DFT results

crystal  space group  method  result
BaAuSb  P-6m2, No. 187  r2SCAN+rVV10  DOS at the Fermi level 0.12 per eV per atom
TiCoRhCu  Pmmm, No. 47  r²SCAN  imaginary part of the interband dielectric function at 3 eV 20; imaginary part of the interband dielectric function at 5 eV 7.8